First-principles data

gaseous GaF2Br, name: bromodifluorogallium / binary-encounter-Bethe (BEB) theory on Hartree-Fock orbitals with an ωB97M-V threshold (remark: not checked against measurements) / total electron-impact ionization cross section at 12 eV 0.0172 Å² / total electron-impact ionization cross section at 15 eV 0.632 Å² / total electron-impact ionization cross section at 20 eV 2.06 Å² / total electron-impact ionization cross section at 30 eV 4.46 Å² / total electron-impact ionization cross section at 50 eV 6.71 Å² / total electron-impact ionization cross section at 70 eV 7.47 Å²
InGaZnO4 in P2/m, N on O's site next to a vacancy of In, Ga and Zn ordered in rows, charge 0, spin 1, on the In site with 6 O at a mean 2.19 Å and the O site with 1 Ga and 3 In at a mean 2.15 Å, about C1 symmetry, nucleus: Ga with 5 O at 1.86 to 2.09 Å, 4.49 Å from the atom with the most spin / r2SCAN on HSE06 geometries / ⁶⁹Ga nuclear quadrupole coupling eQV_zz/h -17.1 MHz / Voronoi spin population of the atom 0.000 electrons
amorphous In-Ga-Zn oxide (In:Ga:Zn = 10:1:1), O atom (bonded to 2 In and 1 Ga; 2.40 Å from the defect) at interstitial H (charge +1; as a hydroxyl; nearest metals In at 2.6 Å, In at 2.7 Å, In at 2.8 Å, Ga at 3.0 Å and In at 3.2 Å) / LAK on r2SCAN geometries (remark: such values missed their lab check; a learned potential made the glass) / electric quadrupole coupling constant C_Q of the O-17 nucleus 4.32 MHz
Sc-doped polar orthorhombic ZrO2 (Pca2₁) with Sc on 6.25% of cation sites and charge-compensating vacancies on 1.56% of O sites, (111) epitaxial film, biaxial strain of +2%, alloy modelled by one Zr30Sc2O63 SQS, spatially uniform switching via a tetragonal structure / r2SCAN+rVV10 (remark: not checked against measurements) / ferroelectric switching barrier 24.5 meV per formula unit / total energy change on polarization reversal with the dopant configuration frozen 7.5 meV per formula unit / Ps along c (ΔP/2) 43.7 μC/cm² / Ps (⊥ film plane) 24.8 μC/cm²
CO2 on Si-terminated Mo3Si(110) / RPBE//rev-vdW-DF2 (remark: the same calculation in rev-vdW-DF2 missed its lab check) / ΔE_ads (negative for stable adsorption) 0.41 eV / E_f [H2O(g)/CH4(g)/H2(g) reference] 2.43 eV
BF3 adsorbed on Mo(110), with half a layer of O in threefold hollows (2×1), coverage 0.89 per nm², intact / r2SCAN+rVV10 / Bader net charge on the adsorbed molecule or its fragments -0.01 e / ΔΦ 0.65 eV
Li2Ta3N5 in C2/m, monoclinic, r²SCAN geometry, b < c < a setting / LAK + Boltzmann transport with a constant relaxation time (remark: the same calculation in r2SCAN missed its lab check on Hall coefficients for a constant mean free path; so anisotropic that a polycrystal's value can lie far from the mean) / low-field ordinary Hall constant at 295 K, averaged over field directions (positive if hole-like) -3.28 ×10⁻¹⁰ m³/C
amorphous Si3N4 film surface with NH2 and NH site densities of 4.3 and 4.3 nm⁻², respectively, reaction N-H* + HfCl4 → N-HfCl3* + HCl at a full inhibitor layer of butyltrihydroxysilane (bound by Si(nBu)(OH)3 + NH2* → SiC4H11O3* + NH3; 3.4 per nm²), 1.16 nm² of surface per supercell / r2SCAN+rVV10 (remark: an unconfirmed saddle; one patch of a glass that a learned potential made; the slab has a lower form) / Bader charge of the reacting H atom at the transition state 0.40 e / Bader charge of the reacting Hf atom at the transition state 2.62 e / Bader charge of the reacting Cl atom at the transition state -0.51 e
Cu native-oxide surrogate, Cu2O(100) with 5.6 bridging OH per square nanometer, reaction C3H9OSi* + H2 → C3H10OSi + H* at a full inhibitor layer of (dimethylamino)trimethylsilane (bound by SiMe3(NMe2) + H* → SiC3H9* + C2H7N; 2.8 per nm²), surface cell area 1.43 nm², p = 10 Pa / transition-state theory on r2SCAN+rVV10 (remark: this method missed its lab check on layers' densities and losses; a higher saddle may lie on the way) / log10 of the back-reaction rate constant in s⁻¹ at 250 °C 11.5 / log10 of the reaction probability per surface collision at 250 °C -11.1
monoclinic Ga2O3, Rh replacing Ga, Wyckoff letter i, multiplicity 4, bonded to 6 O, mean bond length 2.00 Å / DFT-r2SCAN (remark: the spin is unsure) / unpaired-spin count for q = +2 2 / unpaired-spin count for q = +1 1 / unpaired-spin count for q = 0 0.0 / μ_Rh in the PAW sphere at defect charge state q = +2 1.03 Bohr magnetons / μ_Rh in the PAW sphere at defect charge state q = +1 0.66 Bohr magnetons
amorphous SiO2 with 4.1 OH per nm², reaction O-H* + Ru(cymene)(chd) → O-Ru(chd)(cymene·H)* (Ru(cymene)(chd) = (1,3-cyclohexadiene)(p-cymene)ruthenium) at a full inhibitor layer of bis(dimethylamino)dimethylsilane (bound by SiMe2(NMe2)2 + H* → SiC4H12N* + C2H7N; 2.1 per nm²), less one molecule per cell,, 1.45 nm² cell, gas at 10 Pa / transition-state theory on optB88-vdW//r2SCAN+rVV10 (remark: not checked against measurements; one patch of a glass that a learned potential made; the product can fall back, so it assumes a further step that takes 1 s; the reference layer relaxed to a lower form; the slab has a lower form; with estimated vibrations) / common logarithm of the net per-site reaction rate in s⁻¹ at 150 °C, competition from other reactions ignored -15.5 / common logarithm of the net per-site reaction rate in s⁻¹ at 250 °C, competition from other reactions ignored -15.6 / common logarithm of the net per-site reaction rate in s⁻¹ at 350 °C, competition from other reactions ignored -15.7
SrAu5 in P6/mmm, hexagonal, relaxed using the r2SCAN functional / LAK / resistivity–mean free path product for transport along a, constant-λ approximation 16.4 ×10⁻¹⁶ Ω m² / ρ₀λ product along c (constant mean free path approximation) 8.36 ×10⁻¹⁶ Ω m² / ρ×λ figure of merit (constant mean free path, from the isotropic average of the conductivity tensor) 12.4 ×10⁻¹⁶ Ω m²
hydroxylated α-Al2O3(0001) termination with 15.3 μ-OH/nm², surface O atom (bonded to 2 Al, and to Zr of the adsorbate; accepting an H bond from O; level with the adsorbate-free surface's top heavy atom) beside the adsorbed product of the step O-H* + ZrCl4 → O-ZrCl3* + HCl, adsorbate coverage of 0.73 per nm² / HSE06 ΔSCF on r2SCAN+rVV10 geometries (remark: its lab check passed, but had no case like this; the product may have lower forms) / oxygen 1s ionisation energy referred to the adsorbate-free surface's vacuum level after calibration against a single measured line 534.07 eV / O 1s relative binding energy (substrate line set to zero) -0.08 eV
the reaction AlCl* + H* → Al* + HCl* on Al-terminated RuAl(100) / optB88-vdW//rev-vdW-DF2 (remark: the same calculation in rev-vdW-DF2 missed its lab check; the path may rise further; only an estimate, as no saddle converged; the top lies below the separated reactants or products) / activation energy relative to the separately adsorbed reactants 1.19 eV
reaction in which H2O2 oxidises the Ge–Ge bond of the germanium model fragment Ge(GeH3)2(OH)-GeH3 in an aqueous medium, etchant conc. 1 M, single-step oxidation, 3 added explicit H₂O / r2SCAN-D4/SMD//B3LYP-D4 (remark: this method missed its lab check) / Gibbs energy change ΔG for forming the prereaction complex from the separated reactants at 25 °C 16.4 kJ/mol / Gibbs energy of the transition state relative to the separated reactants (2 Ge-O bonds form, Ge-Ge breaks, O-O breaks and 2 H transfers, 25 °C) 89.8 kJ/mol / relative free energy of the product complex (PC) at 25 °C, with the sum of the isolated reactants set to zero -348.2 kJ/mol
F on O's site in amorphous In-Ga oxide (In:Ga = 1:5), at an O site originally bonded to Ga at 1.85 Å, Ga at 1.85 Å, Ga at 1.89 Å / HISS (remark: a learned potential made the glass; not checked against measurements; one site in one model) / incorporation energy of ½F2 into the O vacancy (initial charge 0, final charge +1, Fermi energy at the CBM, negative if exothermic) -4.04 eV / incorporation energy of ½F2 into the O vacancy (initial charge +2, final charge +1, Fermi energy at the CBM, negative if exothermic) -5.48 eV
the reaction CH* → C* + H* on Ru(0001) / rev-vdW-DF2 / d(C–H) at the transition state for the bond being cleaved 1.62 angstrom / ν_imag of the transition state (magnitude, slab frozen) 885 cm⁻¹ / q_ads(TS), net Bader charge -0.60 e / zero-point energy contribution to the forward activation barrier -0.12 eV
vacant O site in amorphous Ga–Zn oxide (Ga:Zn = 1:1), S2 (162-atom structural model) / DFT-r2SCAN (remark: a learned potential made the glass; not checked against measurements; corrected for the glass's own relaxation) / effective long-range hopping barrier with the deepest site as energy zero, charge +2 1.74 eV
one Sb atom on free-standing pristine monolayer h-BN / r2SCAN+rVV10 (remark: this method missed its lab check) / binding energy at the most stable site, relative to the free atom (positive = bound) 0.16 eV / energy at the top of the pass-through barrier, relative to the atom far from the sheet 9.79 eV / energy of the Sb atom at its global minimum site, bulk Sb as reference 2.63 eV / ΔETS for passing through the sheet (ref. bulk Sb) 12.58 eV
gas-phase dissociation BH(NHMe)2⁺ → B(NHMe)2 + H⁺ / ωB97M-V//ωB97X-D3(BJ) (remark: not checked against measurements) / ΔE of dissociation at 0 K 9.83 eV
HfSi in Pnma, orthorhombic, hafnium–silicon divacancy / RPBE + transition-state theory with r2SCAN vibrations (remark: the same calculation in r2SCAN missed its lab check on diffusion in compounds; a lower path may exist) / log10(D_defect,a / cm² s⁻¹) at 300 °C -19.3
substitutional sulfur on the molybdenum sublattice of an unsupported 2H-MoS2 monolayer at 4% tensile biaxial strain / rev-vdW-DF2 / lowest-energy charge state for a mid-gap Fermi level 0.00 e
pristine Al(111), surface Al atom (bonded to 9 Al, and to C of the adsorbate; 0.1 Å above the adsorbate-free surface's top heavy atom; one of 3 alike) beside reacted CF2 (split into CF (on Al) and F (on Al)), adsorbate coverage of 0.91 per nm² / r2SCAN on r2SCAN+rVV10 geometries (remark: other products may be lower) / ground-state Bader charge of Al 0.79 e / q_Bader(Al) with the core hole (hole charge included) -0.55 e
fragmentation of surface-bound Mo(NH2)F3 into surface-bound MoF3 and NH2 on the (001) face of beta-Mo2N terminated by molybdenum and nitrogen / RPBE//rev-vdW-DF2 (remark: this method puts whole depositions too far uphill) / energy change of the surface reaction, each species adsorbed on its own 0.63 eV